Computed values

- reaction Mo(PhEt)2(g) + 11 CH3OH(g) → Mo(s) + 11 CO(g) + 16 CH4(g), PhEt: ethylbenzene: optB88-vdW//rev-vdW-DF2 (remark: this method missed its lab check, putting depositions too far uphill) reaction energy without zero-point or thermal corrections 0.03 eV, Gibbs free energy change at 200 °C for gaseous reactants and products each at 1 bar -11.71 eV, Gibbs free energy change at 300 °C for gaseous reactants and products each at 1 bar -13.80 eV, Gibbs free energy change at 400 °C for gaseous reactants and products each at 1 bar -15.88 eV